Simulation summary

HSE06 (partly with r²SCAN force constants) + T-matrix and Boltzmann transport predicts that a Zn substitutional on Al (Zn_{Al}) in alpha-Al2O3 in R-3c, No. 167 (q = -1, defect density 1×10²⁰ cm⁻³, without phonon-carrier scattering, orientational average) (remark: the same calculation in r2SCAN missed its lab check on dopants that give free carriers; the defect's scattering is probably a little low) has a phonon thermal conductivity at 300 K with defect-induced force-constant changes but no mass difference of 34.5 W/(m·K). HSE06 (partly with r²SCAN force constants) + T-matrix and Boltzmann transport predicts that Ta on Si's site in diamond cubic Si in Fd-3m (charge -1, 2 unpaired electrons, no free-carrier scattering, 1e20 defects/cm³) (remark: the same calculation in r2SCAN missed its lab check on dopants that give free carriers; leaves out scattering by the defect's spin or reorientation; from a small supercell, whose images affect the defect strongly) has a phonon thermal conductivity at 300 K with mean free paths limited to 20 nm by boundary scattering of 12.5 W/(m·K), a phonon thermal conductivity at 300 K with mean free paths limited to 100 nm by boundary scattering of 22.5 W/(m·K) and a phonon thermal conductivity at 300 K with mean free paths limited to 1000 nm by boundary scattering of 31.5 W/(m·K). PBEsol (partly with r²SCAN force constants) + T-matrix and Boltzmann transport predicts that N on C's site in 3C-SiC in F-43m (charge +1, no free-carrier scattering, 1e20 defects/cm³) (remark: the same calculation in r2SCAN missed its lab check on dopants that give free carriers; the change in the bonds probably reaches beyond the atoms calculated) has a κ_lat at 300 K with the defects modeled as pure mass disorder of 481 W/(m·K). PBEsol (partly with r²SCAN force constants) + T-matrix and Boltzmann transport predicts that Au on Ga's site in β-Ga2O3 in C2/m (octahedral Ga site, charge +2, no free-carrier scattering, 1e20 defects/cm³, axes b < c < a) (remark: the same calculation in r2SCAN missed its lab check on dopants that give free carriers; the defect's scattering is probably a little low) has a κL along a at 300 K of 10.9 W/(m·K), a κph (∥ b, T = 300 K) of 17.7 W/(m·K) and a κ_lat normal to the ab plane at 300 K of 14.3 W/(m·K).